1. ordered Cd₀.₅Hg₀.₅TlCl (#115): r2SCAN+SOC (remark: doubtful: it includes the strain energy of another functional's geometry) energy of mixing from HgTlCl and CdTlCl in the P4/nmm structure -10.44 meV/atom